Crystal, Symmetry, Theory, Compression modulus [GPa]
Ru2 Ti3, P4/mmm, MACE-MPA-0 (machine-learned potential), 194
YZrZn2, Fm-3m, PET-MAD-S 1.6 (machine-learned potential), 75
Al5 As3 Se3, Pmm2, DFT (r2SCAN), 53
Sr4Mn3ReSi4, I-42m, DFT (PBEsol), 29
HfAuAl, P63/mmc, DFT (PBEsol), 143
In6 Pt1 Sr2, P-3m1, DFT (PBEsol), 54
Co1 Ir2 Sc1, C2/m, DFT (PBEsol), 236
Ir1 Mg1 Pt1 Ti1, I-4m2, DFT (PBEsol), 197
Cu4 Fe1 Ga3 S8, C2, MACE-MPA-0 (machine-learned potential), 73
Al1 Au1 S2, C2/m, SG4, 87
Ga1 La4 Zn3, R-3m, PET-OMat-S (machine-learned potential), 45
Ir1 Sb1 Zr1, P-42m, PET-OMat-S (machine-learned potential), 137
Zr2InAl, Pmmm, AM05, 107
Al1 Ga1 Mg1 S2 Se1 Te1, P1, hybrid DFT (HSE06), 40
VCr4Al, P4/mmm, SevenNet-l3i5 (machine-learned potential), 187
Ge10 Mo4 W1, Fmmm, SevenNet-l3i5 (machine-learned potential), 169
Ag6 Mg8 Sn1, R-3, DFT (PBEsol), 59
Be1 S3 Se1 Zn3, R3m, PET-MAD-S 1.6 (machine-learned potential), 75
Ru1 Sc1 Ta2, Immm, DFT (PBEsol), 178
LaAgO, P4/nmm, DFT (PBEsol), 67
Al2 Sn1 Te1, I-42d, SevenNet-0 (machine-learned potential), 40
Cr1 Pd1 Pt3, Cm, DFT (PBEsol), 197
Hf3Ti3Mo2N8, P2/m, PET-OMat-S (machine-learned potential), 268
Pt1 Ta5, Cmmm, MACE-MPA-0 (machine-learned potential), 224
Ge1 Sc2, P4/nmm, MACE-MPA-0 (machine-learned potential), 71
Hf1 Sc6 Zr1, Pmm2, DFT (r2SCAN), 66
Hg1 S1 Se2 Zn2, I-4m2, DFT (PBEsol), 64
Mn1 Ni1 Rh5 Ta1, Pmmm, MACE-MPA-0 (machine-learned potential), 233
AlIn3Se4, Cm, r2SCAN+D3(BJ), 27
Hg1 K1 Sn1 Te4 Tl1, I222, DFT (r2SCAN), 21
MgY2Te4, C2/m, DFT (PBEsol), 37
Nb2 Ta1 W8, C2/m, PET-MAD-S 1.6 (machine-learned potential), 202